## ZrTiS3Se (P3m1), chlorine on the selenium site, substituted fraction x = 1/4
DFT-HSE06 results
remark: doubtful
calculated largest energy gap near the Fermi level: 0.619 eV
total spin magnetic moment of the cell: 1 μB
maximum local spin moment: 0.321 μB